Simulation summary

formula	space group	case	method	remark	result
reaction Ru(cod)* → Ru* + cod* on Ru(0001)	-	cod: 1,5-cyclooctadiene	optB88-vdW//rev-vdW-DF2	this method puts whole depositions too far uphill	reaction energy for separately adsorbed reactants and products 0.10 eV
α-cristobalite SiO₂(101) surface with 4.9 single silanols/nm²	-	etch step (*NH)2(*O)SiF + HCl(g) → (*NH)2SiClF + *OH (HCl breaking the Si-O back bond; NH in place of two of the site's O neighbours), 1.63 nm² cell	HSE06-D3(BJ)//r²SCAN+rVV10 with a CCSD(T) cluster correction	r2SCAN+rVV10 missed its lab check on barriers	activation energy from the adsorbed state 2.18 eV; E(TS) − E(separated reactants) 1.70 eV; ΔE‡_rev 1.17 eV
ligand-exchange equilibrium [Si(OH)₄] + C₃H₆O₃ ⇌ [Si(C₃H₅O₃)(OH)₃] + H₂O in water	-	ligand, in any protonation state: L-lactate	PBE0-D3(BJ)/SMD//B3LYP-D4 with 12 explicit outer waters	not checked against measurements, and ωB97M-V/SMD's mean absolute error on binding constants is 1.8 log units	log Keq at 25 °C -1.6
bare, unpassivated amorphous InGaZnO₄	-	C atom (bonded to O and Co; C-O 1.14 Å, C-Co 1.76 Å; one of 5 alike) of intact adsorbed dicobalt hexacarbonyl tert-butylacetylene, coverage 0.86 per nm²	PBEsol ΔSCF on r²SCAN+rVV10 geometries	not checked against measurements; one small patch, and a learned potential made the glass; less sure, as electrons probably drifted into a level that the hole pulls down	core-level C 1s binding-energy shift (relative to C bonded to O and Co in gaseous CCTBA) -0.23 eV
freestanding (112)-oriented tetragonal Hf₀.₅Zr₀.₅O₂ (P42/nmc) thin film with a thickness of 8 cation layers	-	indexed on a 3.6 × 3.6 × 5.2 Å cell, Hf and Zr in alternate planes, with 3 × (O replaced by 2 F) on each face per 37 Å² cell	r²SCAN+rVV10	not checked against measurements; the film left that phase as it relaxed, and what it became depends on the search	mean bond length of F bound to 3 cations (inside the film) 2.29 Å; mean Bader charge of F bound to 3 cations (inside the film) -0.81 e
substitutional S on Si sites at the (103)[010] symmetric tilt grain boundary of C11b-MoSi₂	-	one solute atom per 0.99 nm²	RPBE	not checked against measurements	Δ(2γ_int) per solute atom in the Rice-Wang model, solute in the as-cleaved position (negative = embrittling) -1.73 eV
clean Cu(111)	-	F atom (bonded to Ge, and to Cu of the surface; F-Ge 1.97 Å, F-surface Cu 2.01 Å; one of 2 alike) of intact adsorbed GeF4, coverage 1.14 per nm²	r²SCAN ΔSCF on r²SCAN+rVV10 geometries	its lab check passed, but had no case like this; at best metastable, as a reacted form is lower	EB(F 1s) (EF = 0, calibrated to one experimental line) 682.97 eV
gas-phase dissociative ionization e⁻ + Rh(C5Me5) → Rh⁺ + C5Me5 + 2 e⁻	-	-	B2GP-PLYP-D3(BJ)//ωB97X-D3(BJ)	not checked against measurements; an atom's spin-orbit lowering may be too small	reaction threshold energy from thermochemistry at 0 K 10.50 eV
C49 titanium disilicide	No. 63	r2SCAN structure, axes a < c < b	PBEsol + Boltzmann transport with a constant mean free path	the same calculation in r2SCAN missed its lab check; a component's sign depends on the scattering that is assumed; so anisotropic that a polycrystal's value can lie far from the mean	ordinary RH (B ∥ a, B → 0, 295 K) -8.49 ×10⁻¹⁰ m³/C; low-field Hall coefficient R0 for H ∥ b at T = 295 K 0.388 ×10⁻¹⁰ m³/C; low-field ordinary Hall coeff. (295 K, B ∥ c, n-type negative) -1.56 ×10⁻¹⁰ m³/C; 295 K ordinary Hall coeff. (low field, avg. over directions, − for electrons, + for holes) -3.22 ×10⁻¹⁰ m³/C
the gas-phase dissociative electron attachment e⁻ + SiMeF3 → SiF3 + CH3⁻	-	-	r²SCAN-D4//ωB97X-D3(BJ)	not checked against measurements	reaction threshold energy from thermochemistry at 0 K 4.18 eV
bare TiN(100)	-	C atom (bonded to 2 H, N and C) of intact adsorbed BuNH2, coverage 0.86 per nm²	RPBE ΔSCF on r²SCAN+rVV10 geometries	its lab check passed, but had no case like this; the hole is probably overscreened in this small cell	EB(C 1s) (EF = 0, calibrated to one experimental line) 287.29 eV
saturated AlN(101̄0) with one Al–NH₂ bond per topmost Al and one N–H bond per topmost N	-	band of the antisymmetric N-H stretch of weakly hydrogen-bonded NH2 bonded to Al (3 modes per cell) at the reacting site after the step N-H* + HfCl4 → N-HfCl3* + HCl, 0.9 nm² cell	PBEsol	not checked against measurements; the product may have lower forms	infrared intensity per cell for polarization perpendicular to the surface 2.1 km/mol